Relaxed structures from a DFT study of interstitial Na in InAlP2 (P-4m2)

They can include metastable forms and reference structures, such as a clean host or a free molecule. Learned potentials proposed many of the starting structures, and made any amorphous part.

A periodic cell (Al12In12NaP24, charge +1), relaxed in r2SCAN:
49
Lattice="-4.0164 -8.0328 -5.6938 4.0164 -8.0328 5.6938 -8.0328 4.0164 5.6938" pbc="T T T"
Al -2.029 -10.049 -2.826
Al -6.07 -6.059 -2.807
Al -2.023 -6.043 -2.736
P -2.058 -12.064 -1.555
P -6.035 -8.06 -1.527
P -2.014 -8.065 -1.511
P -5.997 -4.042 -1.546
P -2.011 -4.024 -1.506
In -0.104 -11.988 0.022
In -4.029 -8.049 0.022
In -0.006 -8.041 0.035
In -7.953 -4.112 0.027
In -4.013 -4.04 0.04
In 0.003 -4.045 0.036
In -0.093 -0.1 0.016
P -0.051 -14.078 1.592
P -4.02 -10.062 1.558
P -0.029 -10.035 1.596
P -8.045 -6.071 1.594
P -4.026 -6.049 1.576
P -0.012 -6.042 1.58
P -8.01 -2.025 1.6
P -4.026 -2.028 1.577
P -0.024 -2.049 1.594
Al -6.041 -10.06 2.782
Al -2.038 -10.056 2.879
Al 1.983 -10.074 2.872
Al -6.028 -6.014 2.857
Al -2.018 -6.033 2.864
Al 1.99 -6.045 2.866
Al -6.003 -2.028 2.896
Al -2.032 -2.034 2.881
P -6.029 -12.101 4.146
P 1.964 -8.059 4.141
P -6.039 -8.018 4.149
P -1.995 -8.042 4.147
P -6.043 -4.034 4.171
P -2.029 -4.039 4.163
P -6.037 -0.021 4.169
Na -6.036 -10.058 5.715
In -0.011 -8.056 5.729
In -3.946 -7.968 5.722
In -4.029 -4.032 5.707
In -0.029 -4.041 5.713
In -4.025 -0.023 5.71
P -4.037 -6.011 7.291
P -0.02 -6.042 7.264
P -4.05 -2.027 7.253
Al -2.018 -6.074 8.55

A periodic cell (Al24In24NaP48, charge +1), relaxed in r2SCAN:
97
Lattice="0 8.0328 11.3876 8.0328 -12.0491 0 8.0328 12.0491 0" pbc="T T T"
In 4.108 -0.089 0.002
In 15.975 -0.089 0
In 8.05 0.001 0.005
In 12.034 0.002 0.006
In 8.05 4.017 0.002
In 12.033 4.017 0.003
P 8.04 2.009 1.546
P 12.041 2.009 1.547
P 8.035 6.018 1.55
P 7.991 -10.038 1.572
P 8.024 -5.989 1.567
P 4.021 -2.044 1.569
P 8.034 -2.003 1.553
P 12.048 -2.002 1.554
P 4.058 2.012 1.573
P 12.045 6.018 1.551
P 4.023 6.062 1.568
P 8.027 10.007 1.568
Al 10.04 -2.006 2.848
Al 10.039 2.01 2.849
Al 10.039 6.024 2.849
Al 6.009 -6.018 2.855
Al 10.039 -6.018 2.851
Al 6.035 -2.013 2.857
Al 2.007 2.01 2.939
Al 6.064 2.01 2.873
Al 14.016 2.01 2.872
Al 6.037 6.031 2.854
Al 6.012 10.036 2.857
Al 10.039 10.035 2.856
P 6.023 -4.017 4.147
P 10.042 -4.014 4.142
P 6.027 -0.002 4.144
P 10.043 0.001 4.139
P 14.057 -0.002 4.144
P 6.03 4.022 4.143
P 10.042 4.016 4.139
P 14.054 4.023 4.142
P 6.028 8.032 4.147
P 10.042 8.03 4.145
P 2.009 -0.015 4.163
P 2.01 4.036 4.16
In 8.032 -4.028 5.686
In 4.027 0.001 5.704
In 8.037 0.011 5.686
In 12.047 0.01 5.687
In 4.029 4.019 5.697
In 8.039 4.024 5.689
In 12.045 4.024 5.689
In 16.055 4.018 5.696
In 4.019 8.022 5.686
In 8.035 8.032 5.696
In 12.049 8.032 5.696
In 8.023 12.05 5.704
P 8.029 -6.027 7.243
P 8.018 -2.01 7.222
P 4.012 2.014 7.24
P 8.029 2.015 7.236
P 12.052 2.014 7.236
P 4.02 6.023 7.243
P 8.038 6.023 7.24
P 12.044 6.023 7.241
P 4.03 10.039 7.224
P 8.035 10.039 7.242
P 12.046 10.039 7.243
P 8.036 14.063 7.24
Al 10.039 -2.006 8.448
Al 6.018 -2.009 8.531
Al 6.018 2.023 8.526
Al 10.04 2.054 8.511
Al 2.007 5.983 8.517
Al 6.032 6.015 8.529
Al 10.04 6.03 8.539
Al 14.048 6.014 8.529
Al 6.028 10.04 8.531
Al 10.039 10.041 8.54
Al 6.028 14.071 8.527
Al 10.039 14.054 8.538
P 5.991 0.008 9.811
P 10.042 0.046 9.811
P 2.01 4.005 9.839
P 6.026 4.017 9.834
P 10.043 4.027 9.838
P 14.058 4.017 9.834
P 2.01 7.994 9.814
P 6.059 8.027 9.816
P 10.042 8.035 9.833
P 14.024 8.027 9.816
P 10.042 12.047 9.829
P 6.059 12.056 9.812
In 7.941 0.093 11.384
In 4.02 3.997 11.382
In 8.032 4.038 11.382
In 12.052 4.038 11.382
Na 2.009 10.047 11.385
In 4.109 12.144 11.385
In 8.031 16.046 11.382

A periodic cell (Al12In12NaP24, charge +1), relaxed in r2SCAN:
49
Lattice="-4.0164 -8.0328 -5.6938 4.0164 -8.0328 5.6938 -8.0328 4.0164 5.6938" pbc="T T T"
Al -6.034 -6.004 -2.849
P -6.054 -8.016 -1.567
P -2.153 -8.015 -1.647
P -6.027 -4 -1.561
P -1.982 -11.95 -1.516
P -2.023 -4.079 -1.506
In -0.211 -8.02 -0.162
In -3.977 -12.022 0.038
In -4.085 -8.012 0.013
In -8.03 -3.997 -0.01
In -4.05 -4.008 0.019
P -0.025 -14.031 1.524
P 0.001 -9.999 1.548
P -8.026 -6.004 1.544
P 0.022 -6.034 1.535
P -8.036 -1.995 1.549
P -0.004 -1.992 1.5
P -4.016 -10.012 1.556
P -4.017 -6.011 1.559
P -4.022 -1.996 1.551
Al -10.055 -6.007 2.785
Al -1.989 -6.046 2.818
Al -10.066 -1.986 2.79
Al -6.029 -1.996 2.848
Al -1.994 -1.961 2.801
Al -6.02 -10.022 2.851
Al -2.008 -10.022 2.854
Al -6.022 -6.009 2.855
Al 2.009 -10.146 2.955
Al 2.022 -5.89 2.95
P -1.863 -3.998 4.04
P -6.014 -12.03 4.127
P -6.013 -8.016 4.139
P -2.001 -8.019 4.144
P -6.031 0.016 4.127
P 2.008 -8.016 4.157
P -6.018 -4.003 4.162
In -3.79 -4.003 5.552
In -8.008 -12.019 5.674
In -7.99 -7.997 5.705
In -4.008 -8.021 5.693
In -0.007 -8.017 5.706
In -8.012 -0.001 5.688
In -4.034 0.022 5.688
Na -6.028 -4.003 7.043
P -4.02 -5.998 7.236
P -0.006 -6.007 7.243
P -4.01 -2.002 7.232
Al -2.011 -6.006 8.539

A periodic cell (Al12In12NaP24, charge +1), relaxed in HSE06:
49
Lattice="-4.0164 -8.0328 -5.6938 4.0164 -8.0328 5.6938 -8.0328 4.0164 5.6938" pbc="T T T"
Al -2.028 -10.048 -2.826
Al -6.069 -6.058 -2.807
Al -2.022 -6.042 -2.736
P -2.059 -12.063 -1.549
P -6.036 -8.059 -1.522
P -2.016 -8.065 -1.506
P -5.998 -4.041 -1.541
P -2.012 -4.023 -1.501
In -0.105 -11.988 0.021
In -4.03 -8.049 0.022
In -0.006 -8.042 0.035
In -7.954 -4.113 0.027
In -4.014 -4.04 0.04
In 0.002 -4.046 0.036
In -0.094 -0.101 0.016
P -0.05 -14.079 1.587
P -4.019 -10.063 1.552
P -0.028 -10.035 1.591
P -8.044 -6.072 1.588
P -4.024 -6.05 1.57
P -0.011 -6.043 1.574
P -0.022 -2.05 1.589
P -8.009 -2.025 1.595
P -4.025 -2.029 1.572
Al -6.04 -10.059 2.782
Al -2.037 -10.056 2.879
Al 1.984 -10.073 2.872
Al -6.027 -6.014 2.857
Al -2.017 -6.032 2.864
Al 1.991 -6.044 2.867
Al -6.002 -2.027 2.897
Al -2.031 -2.033 2.881
P 1.963 -8.059 4.146
P -6.03 -12.101 4.152
P -6.04 -8.017 4.154
P -1.996 -8.041 4.152
P -6.044 -4.034 4.176
P -2.03 -4.038 4.169
P -6.039 -0.02 4.174
Na -6.036 -10.058 5.715
In -0.012 -8.057 5.729
In -3.947 -7.968 5.722
In -4.03 -4.032 5.707
In -0.03 -4.041 5.713
In -4.026 -0.024 5.71
P -4.049 -2.028 7.248
P -4.035 -6.011 7.286
P -0.019 -6.043 7.258
Al -2.017 -6.073 8.551

A periodic cell (Al12In12NaP24, net moment 1 μB), relaxed in HSE06 with forces of up to 0.11 eV/Å left:
49
Lattice="-4.0164 -8.0328 -5.6938 4.0164 -8.0328 5.6938 -8.0328 4.0164 5.6938" pbc="T T T"
Al -2.028 -10.048 -2.826
Al -6.069 -6.058 -2.807
Al -2.022 -6.042 -2.736
P -2.059 -12.063 -1.549
P -6.036 -8.059 -1.522
P -2.016 -8.065 -1.506
P -5.998 -4.041 -1.541
P -2.012 -4.023 -1.501
In -0.105 -11.988 0.021
In -4.03 -8.049 0.022
In -0.006 -8.042 0.035
In -7.954 -4.113 0.027
In -4.014 -4.04 0.04
In 0.002 -4.046 0.036
In -0.094 -0.101 0.016
P -0.05 -14.079 1.587
P -4.019 -10.063 1.552
P -0.028 -10.035 1.591
P -8.044 -6.072 1.588
P -4.024 -6.05 1.57
P -0.011 -6.043 1.574
P -0.022 -2.05 1.589
P -8.009 -2.025 1.595
P -4.025 -2.029 1.572
Al -6.04 -10.059 2.782
Al -2.037 -10.056 2.879
Al 1.984 -10.073 2.872
Al -6.027 -6.014 2.857
Al -2.017 -6.032 2.864
Al 1.991 -6.044 2.867
Al -6.002 -2.027 2.897
Al -2.031 -2.033 2.881
P 1.963 -8.059 4.146
P -6.03 -12.101 4.152
P -6.04 -8.017 4.154
P -1.996 -8.041 4.152
P -6.044 -4.034 4.176
P -2.03 -4.038 4.169
P -6.039 -0.02 4.174
Na -6.036 -10.058 5.715
In -0.012 -8.057 5.729
In -3.947 -7.968 5.722
In -4.03 -4.032 5.707
In -0.03 -4.041 5.713
In -4.026 -0.024 5.71
P -4.049 -2.028 7.248
P -4.035 -6.011 7.286
P -0.019 -6.043 7.258
Al -2.017 -6.073 8.551

A periodic cell (Al12In12NaP24, charge +1), relaxed in DD-RSH-CAM:
49
Lattice="-4.0164 -8.0328 -5.6938 4.0164 -8.0328 5.6938 -8.0328 4.0164 5.6938" pbc="T T T"
Al -2.029 -10.049 -2.826
Al -6.07 -6.059 -2.807
Al -2.023 -6.043 -2.736
P -2.058 -12.064 -1.555
P -6.035 -8.06 -1.527
P -2.014 -8.065 -1.511
P -5.997 -4.042 -1.546
P -2.011 -4.024 -1.506
In -0.104 -11.988 0.022
In -4.029 -8.049 0.022
In -0.006 -8.041 0.035
In -7.953 -4.112 0.027
In -4.013 -4.04 0.04
In 0.003 -4.045 0.036
In -0.093 -0.1 0.016
P -0.051 -14.078 1.592
P -4.02 -10.062 1.558
P -0.029 -10.035 1.596
P -8.045 -6.071 1.594
P -4.026 -6.049 1.576
P -0.012 -6.042 1.58
P -8.01 -2.025 1.6
P -4.026 -2.028 1.577
P -0.024 -2.049 1.594
Al -6.041 -10.06 2.782
Al -2.038 -10.056 2.879
Al 1.983 -10.074 2.872
Al -6.028 -6.014 2.857
Al -2.018 -6.033 2.864
Al 1.99 -6.045 2.866
Al -6.003 -2.028 2.896
Al -2.032 -2.034 2.881
P -6.029 -12.101 4.146
P 1.964 -8.059 4.141
P -6.039 -8.018 4.149
P -1.995 -8.042 4.147
P -6.043 -4.034 4.171
P -2.029 -4.039 4.163
P -6.037 -0.021 4.169
Na -6.036 -10.058 5.715
In -0.011 -8.056 5.729
In -3.946 -7.968 5.722
In -4.029 -4.032 5.707
In -0.029 -4.041 5.713
In -4.025 -0.023 5.71
P -4.037 -6.011 7.291
P -0.02 -6.042 7.264
P -4.05 -2.027 7.253
Al -2.018 -6.074 8.55

A periodic cell (Al12In12NaP24, net moment 1 μB), relaxed in DD-RSH-CAM:
49
Lattice="-4.0164 -8.0328 -5.6938 4.0164 -8.0328 5.6938 -8.0328 4.0164 5.6938" pbc="T T T"
Al -2.029 -10.049 -2.826
Al -6.07 -6.059 -2.807
Al -2.023 -6.043 -2.736
P -2.058 -12.064 -1.555
P -6.035 -8.06 -1.527
P -2.014 -8.065 -1.511
P -5.997 -4.042 -1.546
P -2.011 -4.024 -1.506
In -0.104 -11.988 0.022
In -4.029 -8.049 0.022
In -0.006 -8.041 0.035
In -7.953 -4.112 0.027
In -4.013 -4.04 0.04
In 0.003 -4.045 0.036
In -0.093 -0.1 0.016
P -0.051 -14.078 1.592
P -4.02 -10.062 1.558
P -0.029 -10.035 1.596
P -8.045 -6.071 1.594
P -4.026 -6.049 1.576
P -0.012 -6.042 1.58
P -8.01 -2.025 1.6
P -4.026 -2.028 1.577
P -0.024 -2.049 1.594
Al -6.041 -10.06 2.782
Al -2.038 -10.056 2.879
Al 1.983 -10.074 2.872
Al -6.028 -6.014 2.857
Al -2.018 -6.033 2.864
Al 1.99 -6.045 2.866
Al -6.003 -2.028 2.896
Al -2.032 -2.034 2.881
P -6.029 -12.101 4.146
P 1.964 -8.059 4.141
P -6.039 -8.018 4.149
P -1.995 -8.042 4.147
P -6.043 -4.034 4.171
P -2.029 -4.039 4.163
P -6.037 -0.021 4.169
Na -6.036 -10.058 5.715
In -0.011 -8.056 5.729
In -3.946 -7.968 5.722
In -4.029 -4.032 5.707
In -0.029 -4.041 5.713
In -4.025 -0.023 5.71
P -4.037 -6.011 7.291
P -0.02 -6.042 7.264
P -4.05 -2.027 7.253
Al -2.018 -6.074 8.55
